Formula & Symmetry & Case & Method & Result \\
\hline
calcium scandium oxide Ca$_4$Sc$_2$O$_5$ & P$\bar{3}$m1 & - & DFT-r2SCAN & minimum plasma frequency over polarization directions 0.95 eV; plasma frequency anisotropy ω$_p$,mid/ω$_p$,max along the principal axes 1; solar absorptance α$_s$ (flat surface) 44 %; visible light transmission (VLT) at 200 nm film thickness 0.00 %; plasmonic FOM (−Re ε/Im ε) at 555 nm 0.99; optical reflectivity at a wavelength of 555 nm 53 % \\
Na2Li2NbO4 & P2/c & - & DFT-r2SCAN & minimum plasma frequency over polarization directions 0.05 eV; plasma frequency anisotropy ω$_p$,mid/ω$_p$,max along the principal axes 0.98; solar absorptance α$_s$ (flat surface) 66 %; visible light transmission (VLT) at 10 nm film thickness 94 %; plasmonic FOM (−Re ε/Im ε) at 633 nm 0.00; optical reflectivity at a wavelength of 633 nm 9 % \\
cesium barium antimonide Cs$_2$BaSb & F$\bar{4}$3m & - & DFT-r2SCAN & minimum plasma frequency over polarization directions 3.34 eV; plasma frequency anisotropy ω$_p$,mid/ω$_p$,max along the principal axes 1; solar absorptance α$_s$ (flat surface) 64 %; visible light transmission (VLT) at 200 nm film thickness 9 %; plasmonic FOM (−Re ε/Im ε) at 555 nm 0.00; optical reflectivity at a wavelength of 555 nm 30 % \\
Na-Sn-Bi compound Na$_3$SnBi$_2$ & Fmm2 & - & r2SCAN+rVV10 & minimum plasma frequency over polarization directions 2.31 eV; plasma frequency anisotropy ω$_p$,mid/ω$_p$,max along the principal axes 0.93; solar absorptance α$_s$ (flat surface) 33 %; visible light transmission (VLT) at 10 nm film thickness 49 %; plasmonic FOM (−Re ε/Im ε) at 1064 nm 0.26; optical reflectivity at a wavelength of 1064 nm 76 % \\
Hf$_{31}$C$_{16}$N$_{16}$ & R3m & wavelength: 633, thickness: 10 & DFT-r2SCAN & minimum plasma frequency over polarization directions 4.88 eV; plasma frequency anisotropy ω$_p$,mid/ω$_p$,max along the principal axes 1; width of the transparency window above the lowest plasmon 0.00 eV; optical reflectivity at a wavelength of 633 nm 22 %; plasmonic FOM (−Re ε/Im ε) at 633 nm 0.00; CIELAB L* 57 \\
lithium copper zinc germanide Li$_4$CuZnGe$_2$ & P$\bar{4}$m2 & - & r2SCAN+rVV10 & minimum plasma frequency over polarization directions 5.37 eV; plasma frequency anisotropy ω$_p$,mid/ω$_p$,max along the principal axes 1; solar absorptance α$_s$ (flat surface) 44 % \\
palladium gallium oxide PdGaO$_2$ & R$\bar{3}$m & - & DFT-r2SCAN & minimum plasma frequency over polarization directions 1.06 eV; plasma frequency anisotropy ω$_p$,mid/ω$_p$,max along the principal axes 1; solar absorptance α$_s$ (flat surface) 59 %; visible light transmission (VLT) at 200 nm film thickness 1 %; plasmonic FOM (−Re ε/Im ε) at 555 nm 0.00; optical reflectivity at a wavelength of 555 nm 30 % \\
Hg$_2$TeF$_5$ & Fmm2 & - & DFT-r2SCAN & minimum plasma frequency over polarization directions 0.20 eV; plasma frequency anisotropy ω$_p$,mid/ω$_p$,max along the principal axes 0.26; solar absorptance α$_s$ (flat surface) 62 %; visible light transmission (VLT) at 10 nm film thickness 98 %; plasmonic FOM (−Re ε/Im ε) at 633 nm 0.00; optical reflectivity at a wavelength of 633 nm 39 % \\